First-principles data

With HSE06 on r2SCAN geometries, we obtain for a Zn atom (bonded to 5 O at 1.94 to 2.49 Å) in low-density non-crystalline InGaZnO4 (mass density 5.53 g/cm³) (non-defective cell, melt-quench realization 6) (remark: such values missed their lab check; a learned potential made the glass) a ⁶⁷Zn NMR quadrupolar coupling parameter C_Q of -18.3 MHz.
With optB88-vdW//r2SCAN+rVV10, we obtain for the reaction RuO4 → RuO3* + O* at a full inhibitor layer of diethyl sulfide (bound by Et2S → C4H9S* + ½ H2; 2.7 per nm²), less one molecule per cell, on bare copper(111) (lateral cell area: 1.48 nm²) (remark: not checked against measurements) a transition-state level, with the zero of energy at the separated reactants of -2.29 eV, an Ea from the adsorbed state of 0.83 eV, a ΔETS, inhibited minus uninhibited surface, each at its best site of -0.39 eV and a reaction energy with the products still adsorbed, referenced to the separated reactants of -2.57 eV.